Simulation summary

compound, symmetry, theory, remark, E_form [eV/atom]
ordered Cd0.25Mg0.25Zn0.5Te, "I-4, #82", HSE06, doubtful: it includes the strain energy of another functional's geometry, -0.7